Q: What does PBEsol give for AuSn4Sb3 in Pmn21 (remark: without LO-TO splitting)?
A: The highest zone-center phonon frequency is 175 cm-1.

Q: What does r²SCAN give for tetragonal NbW$_{3}$Si$_{8}$ in P4/mmm, tetragonal?
A: The lattice constant a is 3.221 Å and the lattice constant c is 15.83 Å.

Task: estimate the PBEsol result for a Sn substitutional on In (6-fold site) in tetragonal In$_{3}$S$_{4}$ in I4$_{1}$/amd, tetragonal (1/12 substitution).
Answer: substitution energy 0.20 eV

Task: estimate the HSE06 result for a (001) film of FeRh2Al8 (about 11 Å thick (on the ordered crystal's own axes), with Ga for the outermost Al) (remark: doubtful).
Answer: work function 4.50 eV